Calculated properties

At the HSE06 level, a sulfur substitutional on selenium (S_Se) (site 1 of 3) in MgCu2SiSe4 (Pmn2_1, #31) (1 in 16) shows a calculated widest gap in the density of states around E_F of 2.165 eV and a calculated HOMO-LUMO gap of 2.165 eV.